Ca1 Cd1 Mg2 O4 (Cmmm) ((001) biaxial strain, ε∥ = +3%, ε⊥ = 0) was studied in HSE, where its theoretical Eg (direct) equals 4.037 eV.

Within PET-OMat-S (machine-learned potential), Ag1 Cr2 O8 Sc1 (I-4m2) is found to have a G_VRH of 27.13 GPa, a VRH Young's modulus of 74.43 GPa, an elastic constant C11 of 149.3 GPa, an elastic constant C12 of 41.62 GPa, an elastic constant C13 of 80.59 GPa and an elastic constant C33 of 192.6 GPa.

Within r²SCAN, ordered Mg0.2Cd0.8Se (I-4m2) is found to have a bulk modulus B0 of 52 GPa.

Ag3 Cl6 Cu2 Na1 (C2) was studied in GGA-PBEsol (remark: doubtful: the cell and its end members may not have kept one structure), where its CuAgCl2–NaAgCl2 mixing energy (P-4m2 endmembers as reference) equals -2.19 meV/atom.

Within HISS, Cu1 La1 Si1 (P63/mmc) is found to have a theoretical VBM–CBM gap of 0.00 eV.

Within r²SCAN, Cd1 Mg2 Te4 Zn1 (P-4m2) (biaxially strained by +1% in the (110) plane) is found to have a static k value of 9.0.

Within SevenNet-0 (machine-learned potential), fluorite-type PtGa2 (+2% axial strain in the [001] direction) is found to have a total energy per atom referenced to zero strain of -0.373 meV/atom and a stress along the uniaxial loading direction (positive for tension) of -0.234 GPa.

Within mBEEF, Sn2GeSi (P3m1) (+1.5% biaxial strain in the (11-20) plane, other dimensions held) (remark: doubtful: the cell isn't fully relaxed) is found to have a density of states within about 0.2 eV of the Fermi energy of 0.195 states/eV per atom, a mean Fermi speed of 4.125 10⁵ m/s, a total energy per atom referenced to zero strain of 4.470 meV/atom and a mean biaxial stress (tension positive) of 1.906 GPa.

Al4 As1 P2 Sb1 (P3m1) was studied in r²SCAN, where its volume per atom equals 23.2 Å3/atom.

Cd3 Mg1 Se1 Te3 (Amm2) was studied in HSE, where its direction-averaged hole mass mh (harmonic mean) equals 0.318 m_e.

Within PET-OMAD-S (machine-learned potential), anti-K2NiF4-type Ca4P2O is found to have an elastic constant C44 of 41.12 GPa, a Poisson's ratio (Hill) of 0.210, a polycrystalline longitudinal sound velocity of 6.824 km s⁻¹, a transverse sound velocity vt of the polycrystalline aggregate of 4.132 km s⁻¹ and a Debye temperature ΘD from the average sound velocity of 492.3 K.

B2 Fe1 Ir1 Sr1 (I-4m2) was studied in DFT-LDA, where its density of states within about 0.2 eV of the Fermi energy equals 0.743 states/eV per atom, its spin polarisation near the Fermi level equals -27.13 % and its maximum local spin moment equals 0.335 μB.

Within vdW-DF3-opt1, NiAs-type titanium(II) selenide (biaxially strained by +2% in the (11-20) plane) is found to have a theoretical VBM–CBM gap of 0.00 eV.

CaBi2 (P21/m) (on the lattice of CaSb2) was studied in DFT-LDA, where its density of states within about 0.2 eV of the Fermi energy equals 0.299 states/eV per atom.

Ga1 Mn2 Ti1 (Fm-3m) (using the WMn2Ga cell parameters) was studied in WC (remark: doubtful), where its magnetization M equals 0.76 μ_B/atom.

Within GFN1-xTB (tight binding), B1 Ga3 P4 (R3m) is found to have a volume per atom of 20.0 Å3/atom.

Within GGA-PBEsol, TlHBr2 (I4/mcm) is found to have a direction-averaged hole mass mh (harmonic mean) of 0.514 m_e, a G_VRH of 7.13 GPa, a VRH Young's modulus of 18.89 GPa, an elastic constant C11 of 30.96 GPa, an elastic constant C12 of 18.79 GPa and an elastic constant C13 of 13.64 GPa.

zinc-blende GaSb (F-43m) (-2% biaxial strain in the (001) plane) was studied in PET-OMat-S (machine-learned potential), where its volume per atom equals 29.3 Å3/atom.

Cd1 K4 P2 (R-3m) (using the K4CdAs2 cell parameters) was studied in GGA-PBEsol, where its average nearest-neighbor distance equals 2.954 angstrom and its average distance from the P site to its first coordination shell equals 2.411 angstrom.

Within GGA-PBEsol, WP2 (C2/m) (-1.5% uniaxial strain along [100]) is found to have a density of states within about 0.2 eV of the Fermi energy of 0.266 states/eV per atom, a total energy per atom referenced to zero strain of 4.223 meV/atom and a stress along the uniaxial loading direction (positive for tension) of -6.359 GPa.

W2SiGe3 (C2) (on the lattice of Ti2SiGe3) was studied in DFT-LDA, where its theoretical VBM–CBM gap equals 0.00 eV.

Within r²SCAN+D3(BJ), nitrosyl fluoride (P212121) (remark: doubtful: it relaxed to a cell whose proportions differ from the given one's by over 8%) is found to have a theoretical Eg (direct) of 3.738 eV.

Cs1 H2 Na1 Pd1 (I4mm) was studied in PET-MAD-S 1.6 (machine-learned potential), where its formation energy per atom equals -0.22 eV/atom.

Bi2 I2 S1 Te1 (P3m1) was studied in optPBE-vdW, where its volume per atom equals 37.4 Å3/atom.